At the r2SCAN+U level, a neutral Ba monovacancy in A-site-ordered perovskite BaLaCo2O6 in No. 123 (under barium-rich conditions) shows an energy of formation of 8.63 eV. At the r2SCAN+rVV10 with HSE06 band edges level, a native Ca interstitial in CaMg2Bi2 in No. 164 (remark: further charges may be stable) shows a transition level ε(+/2+) measured from the VBM of 1.10 eV, a transition level ε(+/2+) measured down from the CBM of 0.02 eV, a transition level ε(0/+) measured from the VBM of 1.11 eV and a transition level ε(0/+) measured down from the CBM of 0.01 eV. According to r2SCAN with HSE06 band edges, O on P's site in Zn2SnSiP4 in I-4 (remark: further charges may be stable) has a transition level ε(−/+) measured from the VBM of 1.10 eV and a transition level ε(−/+) measured down from the CBM of 0.85 eV. According to HSE06, Li2C2N8·2H2O in No. 2 has a calculated bandgap in the monolayer limit of 5.50 eV. At the HSE06 level, a complex of an O monovacancy and N at the O position in IGZO in No. 10 (ordered alloy structure) (remark: N_O–v_O(+6) may not be converged; the host may rearrange around N_O–v_O(+4); N_O–v_O(+4) may not be converged) shows a transition level ε(4+/6+) measured from the VBM of 0.55 eV and a transition level ε(4+/6+) measured down from the CBM of 2.43 eV. According to r2SCAN with HSE06 band edges, N vacancy in 4H-AlN in P63mc (site 2a at 0 0 0.31) has a zero-phonon line (ZPL) for hole capture at q = 0 of 4.14 eV, a reorganization energy for hole capture by the q = 0 defect of 0.89 eV, an avg. phonon energy (h⁺ capture at q = 0) of 67 meV, a lower-bound Huang-Rhys factor for capture of a hole by the defect with charge 0 of 13.2, a classical barrier for nonradiative hole capture in charge state 0 of 2.97 eV and a peak emission energy E_em for hole capture at charge 0 (if radiative) of 3.25 eV. According to r2SCAN+U, a neutral Ca vacancy in Ca3Fe2O7 in Cmc21 (site 8b at 0.19 0.24 0.06, Ca-rich) has an energy of formation of 8.36 eV. At the r2SCAN with HSE06 band edges level, a native Ca interstitial in orthorhombic perovskite calcium hafnium sulfide (remark: further charges may be stable) shows a transition level ε(+/2+) measured from the VBM of 2.32 eV, a transition level ε(+/2+) measured down from the CBM of 0.02 eV, a transition level ε(0/+) measured from the VBM of 2.33 eV and a transition level ε(0/+) measured down from the CBM of 0.01 eV. According to HSE06, O vacancy in V2O3(SeO4)2 in C2/c (site 8f at 0.15 0.12 0.91) has a transition level ε(0/2+) measured from the VBM of 1.97 eV and a transition level ε(0/2+) measured down from the CBM of 1.76 eV. At the r2SCAN+rVV10 level, a neutral S vacancy in 2H-NbS2 in P63/mmc (S-rich) shows an energy of formation of 2.51 eV. At the r2SCAN level, a randomly substituted solid solution of GdxY1−xTaO4 (x = 0.375) in No. 15 shows an alloy mixing energy E_mix of 0.7 meV per atom, a regular solution parameter Ω of 0.018 eV per shared site, a mass per unit volume of 8.02 g/cm³ and a volume expansion relative to Vegard's rule of 0.0 %. According to HSE06, Cr at the Zr position in orthorhombic perovskite strontium zirconate in No. 62 has a full width at half maximum of the emission band at room temperature for electron capture at charge 0 of 0.74 eV.